DFT results

monoclinic Zn3BeSe2STe in Cm, no. 8; PBEsol+D3 (remark: doubtful: it includes the strain energy of another functional's geometry); formation energy -0.61 eV/atom
Mg4NiRh in Cmmm; r²SCAN-L; volume 16.6 Å³/atom
trigonal CaSr2Te3 in P-3m1, no. 164; GGA-PBEsol; electron effective mass 0.33 m_e
rhombohedral Zn2MgS3 in R3m, no. 160; MS0; calculated smallest direct gap 3.023 eV
monoclinic AlAuCs2H6 in Cm, no. 8, at the lattice parameters of Cs2AuGaH6; DD-RSH-CAM; calculated smallest direct gap 5.811 eV
hexagonal Ti3Ta4 in P6/mmm, no. 191; r²SCAN+SOC; density of states within about 0.2 eV of the Fermi level 1.537 states/eV per atom
rhombohedral B6C in R-3m, no. 166; BEEF-vdW; formation energy -0.06 eV/atom
Ti2PdAu in Fm-3m; PBEsol+SOC; density of states within about 0.2 eV of the Fermi level 1.663 states/eV per atom
rhombohedral CsBrF2 in R-3m, no. 166, (0001) biaxial strain, ε = -0.75%; RS-DDH; calculated smallest direct gap 6.881 eV
trigonal K6O2S in P-31m, no. 162, under 1.5 GPa pressure; GGA-PBEsol; volume 27.9 Å³/atom
trigonal Hg6SSe5 in P3m1, no. 156; mBEEF (remark: doubtful: it includes the strain energy of another functional's geometry); formation energy -0.19 eV/atom
ScTi2B4 in Immm; r²SCAN+rVV10+SOC; density of states within about 0.2 eV of the Fermi level 0.413 states/eV per atom
tetragonal SnBaN in P42/mmc, no. 131; r²SCAN; volume 24.8 Å³/atom
orthorhombic Zn2MgS2Te in Imm2, no. 44; GLLB-SC; hole mass (harmonic mean over directions) 0.618 m_e
rhombohedral BaNa4P2 in R-3m, no. 166; r²SCAN; hole mass (harmonic mean over directions) 0.792 m_e
trigonal AlGaBAs3 in P3m1, no. 156, under 2.5 GPa pressure; GGA-PBEsol; volume 19.1 Å³/atom